alpha-germanium, Ti_{i} defect, at the measured lattice, charge +1, spin 3/2, about Td symmetry, nucleus: Ge with 4 Ge at 2.44 to 2.52 Å and 1 Ti at 2.88 Å, 2.88 Å from the atom with the most spin, mean of 6 alike | HSE (remark: the isotropic part lacks core polarization) | principal ⁷³Ge hyperfine value (smallest in size) 1.67 MHz | principal ⁷³Ge hyperfine value (middle in size) 1.84 MHz | principal ⁷³Ge hyperfine value (largest in size) -2.52 MHz
zinc-blende SiGe [F-43m], Hg_{Si} defect, an ordered alloy, charge +1, spin 3/2, about Td symmetry, nucleus: Ge with 4 Si at 2.40 Å, 6.08 Å from the atom with the most spin, mean of 12 alike | HSE (remark: the ground state is unsure; probably depends on the cell's size; sensitive to the k-mesh; the isotropic part lacks core polarization) | principal ⁷³Ge hyperfine value (smallest in size) -0.60 MHz | principal ⁷³Ge hyperfine value (middle in size) -0.61 MHz | principal ⁷³Ge hyperfine value (largest in size) -2.83 MHz
hexagonal lanthanum sesquioxide, (Ge_{La}–Ge_{La}) defect complex, charge +1, spin 1/2, about C1 symmetry, nucleus: Ge with 4 O at 1.75 to 1.79 Å, part of the defect, 3.76 Å from the atom with the most spin | HSE (remark: this charge is never the stable one; the isotropic part lacks core polarization) | principal ⁷³Ge hyperfine value (smallest in size) -0.20 MHz | principal ⁷³Ge hyperfine value (middle in size) -0.26 MHz | principal ⁷³Ge hyperfine value (largest in size) -0.67 MHz
alpha-quartz GeO2 [P3121], Hf on Ge's site next to a vacancy of Ge, charge -1, spin 1/2, about C1 symmetry, nucleus: Ge with 4 O at 1.73 to 1.85 Å, 2.73 Å from the atom with the most spin | HSE (remark: the isotropic part lacks core polarization) | principal ⁷³Ge hyperfine value (smallest in size) 8.96 MHz | principal ⁷³Ge hyperfine value (middle in size) 9.30 MHz | principal ⁷³Ge hyperfine value (largest in size) 9.89 MHz